Calculated properties

Q: What does GGA-PBEsol give for Mg2TiS4 (P-3m1)?
A: The calculated band-gap energy is 1.53 eV.